Simulation summary

We ran r²SCAN on tetragonal Cs2Rb2OBr2 (I4/mmm) and found that its E_f is -1.71 eV/atom.
We ran PET-OMat-S (machine-learned potential) on Pd_Pt (next to 8 Pt and 4 V) in tetragonal V2Pt3 (I4/mmm) (1 in every 15 substituted) and found that its substitution energy is 0.36 eV.